{"formula": "CoSi2", "sg": "Fm-3m, cubic", "case": "Ir dopant on a Co site (Ir_Co)", "xc": "RPBE on r²SCAN geometries", "remark": "not checked against measurements", "solution energy (against bulk Ir and bulk Co) [eV]": 0.01}